DFT results

* Cl solute at the Σ5(310)[001] STGB in fcc Cu, substitutional at the most open Cu site, one solute per 0.81 nm²: r²SCAN (remark: this method missed its lab check) segregation energy from a substitutional site in bulk Cu (negative if bound) -1.03 eV